Computed values

| Compound | Space group | Method | Remark | Formation energy [eV/atom] |
|---|---|---|---|---|
| RbCdTlCl6 | P312, no. 149 | PET-MAD-S 1.6 (machine-learned potential) | - | -1.4 |
| NiAl5 | I4/mcm, no. 140 | r²SCAN | - | -0.3 |
| TaNb2Rh3 | P4/mmm, no. 123 | MACE-MPA-0 (machine-learned potential) | - | -0.4 |
| Y2CuAgC | P4/mmm | r²SCAN | - | -0.3 |
| Ir2In2B | Immm, no. 71 | r2SCAN+SOC | - | -0.3 |
| Be2TeO | Cmmm, no. 65 | DFT-LDA | - | -1.3 |
| Cs2CaCd2Se4 | C2/m, no. 12 | WC | - | -1.3 |
| Al4PN3 | Pm-3m, no. 221 | PET-OMat-S (machine-learned potential) | - | -0.5 |
| VCr7 | I4/mmm | r2SCAN+rVV10 | doubtful: a missing or small moment may come from starting with too little spin, or none | 0.2 |
| Rh3Pt | Pm-3m, no. 221 | WC | - | 0.0 |
| BaRuTe | P-6m2, no. 187 | DFT-LDA | - | -0.4 |
| K2Li2ZrSe4 | C2/m | HSE | - | -1.5 |
| In2Ga4P3Bi3 | P3m1, no. 156 | PET-OMat-S (machine-learned potential) | - | 0.0 |
| ScNiSn | P63mc, no. 186 | r²SCAN | - | -0.6 |
| NbAg | P4/nmm, no. 129 | revTPSS | doubtful: it includes the strain energy of another functional's geometry | 0.1 |
| La3AsO6 | R-3, no. 148 | SevenNet-l3i5 (machine-learned potential) | - | -2.8 |
| Nb3CrC4 | Pm-3m, no. 221 | RPA@PBEsol | doubtful: it includes the strain energy of another functional's geometry | -0.4 |
| SrFe2PAs | I4mm | TM | - | -0.7 |
| La4Ni4As2SbP | Imm2, no. 44 | vdW-DF2 | - | -1.0 |
| Ta4Rh3 | P6/mmm | MS-PBEl | - | -0.4 |
| Ag2ZnSiS2Se2 | Fmm2, no. 42 | SCAN | doubtful: it includes the strain energy of another functional's geometry | -0.5 |
| RbTaOBr4 | C2, no. 5 | r2SCAN+D3(BJ) | - | -1.9 |
| Cd6S5Se | C2/m, no. 12 | GGA-PBEsol | - | -0.5 |
| CuNiSb | F-43m, no. 216 | MACE-MPA-0 (machine-learned potential) | - | -0.1 |